Calculated properties

1. InAl2Ga3N6 (Cm): r2SCAN+D3(BJ) (remark: doubtful: it includes the strain energy of another functional's geometry) InGa5N6–InAl5N6 mixing energy (Cm endmembers as reference) -4.554 meV atom⁻¹